First-principles data

LDA predicts that Hf₃SnO₈ (Cmmm) (remark: doubtful: it includes the strain energy of another functional's geometry) has a heat of formation of -3.3 eV per atom.

GGA-PBE gives PbSrTi₂O₆ (Pmm2) (remark: doubtful) a hole conductivity effective mass (directional harmonic mean) of 1.475 m_e.